Computed values

r2SCAN+rVV10 gives the reaction Al (adatom) + Ga (top layer) → Al (top layer) + Ga (adatom) (incorporation of an adatom) on GaN(10-10) clean surface (1.32 nm² cell) a Bader charge of the Al atom (as an adatom) of 0.94 e and a Bader charge of the Al atom (in the top layer) of 2.44 e.